Computed values

[PBE] TiSn2S6, sheet, +0.75% biaxial strain in its plane: E_vac − E_CBM = 5.88 eV